Simulation summary

With LDA, we obtain for hafnium germanate (HfGeO4) (I4_1/amd) (remark: doubtful: it includes the strain energy of another functional's geometry) an E_form of -2.96 eV per atom. With mBEEF, we obtain for HfSn3Zr4C2 (Fmmm) an E_form of 0.04 eV per atom.